{"formula": "Ga2P3H3", "sg": "Cc", "xc": "HSE06", "calculated lowest direct bandgap [eV]": 3.08}
{"formula": "Rb2Pt3Se4", "sg": "R-3m", "xc": "HSE06", "calculated lowest direct bandgap [eV]": 2.34}